{"formula": "GaSb grown at 700 °C (anion share 0.85) with Zn at a doping level of 10^18.5 cm⁻³", "xc": "HSE (33% exact exchange) with PBEsol spin-orbit shift", "EA − EV [eV]": 0.0106}